crystal	space group	case	functional	remark	result
Ti4Al2CO	P-3m1	-	SCAN	-	DOS at E_F 0.369 states/eV per atom
1T-PtSe2	-	-	r2SCAN+rVV10	-	DOS at E_F 0.213 states/eV per atom
B1 YSe	-	-	r²SCAN	-	DOS at E_F 0.503 states/eV per atom; mean magnitude of the group velocity on the Fermi surface 8.445 10⁵ m/s
HfSiTe	P4/nmm	-	GGA-PBE	doubtful	DOS at E_F 0.096 states/eV per atom
TaZrSi2	R-3m	(0001) in-plane biaxial strain of +1%	WC	-	DOS at E_F 0.585 states/eV per atom
ordered Hf0.5Zr0.5Se2	R-3m	-	r²SCAN	-	DOS at E_F 0.181 states/eV per atom
Al	Fm-3m	(110) in-plane biaxial strain of -3.6%	LDA	-	DOS at E_F 0.394 states/eV per atom; mean magnitude of the group velocity on the Fermi surface 14.73 10⁵ m/s
Pb2HfNbO6	P4/mmm	-	GGA-PBEsol	-	DOS at E_F 0.412 states/eV per atom
LuZrPtAu3	Cm	P = 4 GPa	GGA-PBE	-	DOS at E_F 0.359 states/eV per atom
PtPdZn2	Pmmm	(001) in-plane biaxial strain of -2%	GGA-PBEsol	-	DOS at E_F 0.198 states/eV per atom; mean magnitude of the group velocity on the Fermi surface 11.10 10⁵ m/s; total energy per atom referenced to zero strain 11.01 meV/atom; average in-plane stress (tensile positive) -6.247 GPa
TiMoAl6	P4/mmm	+2% uniaxial strain along [001]	GGA-PBE	-	DOS at E_F 0.361 states/eV per atom; total energy per atom referenced to zero strain 4.238 meV/atom; applied uniaxial stress (σ > 0 for tension) 4.439 GPa
Cu2CdSnO4	P-3m1	-	PBE+D3(BJ)	-	DOS at E_F 0.327 states/eV per atom; spin polarisation near the Fermi level -65.15 %; highest spin magnetic moment among all atomic sites 0.196 μB
LuAuSn	P63mc	P = 3 GPa	WC	-	DOS at E_F 0.145 states/eV per atom
CaGa2	R-3m	-	GGA-PBEsol	-	DOS at E_F 0.654 states/eV per atom
FeNbSe4	Cm	(100) in-plane biaxial strain of -0.5%	PBE+rVV10L	-	DOS at E_F 0.335 states/eV per atom
Re2Se3Te	P3m1	-	LDA	-	DOS at E_F 0.826 states/eV per atom; highest spin magnetic moment among all atomic sites 0.000 μB
Li2TaOsS6	R3	-	r²SCAN	doubtful: the k-mesh, or the interpolation on it, may be too coarse	DOS at E_F 0.733 states/eV per atom
CrB-type NiB	-	-	r2SCAN+rVV10	-	DOS at E_F 0.262 states/eV per atom; mean magnitude of the group velocity on the Fermi surface 5.079 10⁵ m/s